First-principles data

formula, system, theory, remark, ²⁹Si A-tensor principal component of least magnitude [MHz], middle principal silicon-29 HFC value by magnitude [MHz], silicon-29 hyperfine interaction along the principal axis of strongest coupling [MHz]
diamond cubic elemental silicon, "Sb–C defect pair (Sb_Si–C_i), charge +2, spin 1/2, about Cs symmetry, nucleus: Si with 4 Si at 2.34 to 2.36 Å, 3.25 Å from the atom with the most spin, mean of 2 alike", HSE06, the isotropic part lacks core polarization, -19.8, -20.5, -36.7